DFT results

Formula	Symmetry	Case	Functional	Adsorption energy of H by r2SCAN [eV]
Ba$_{4}$NiO$_{5}$	Immm	(001) surface	r2SCAN	0.02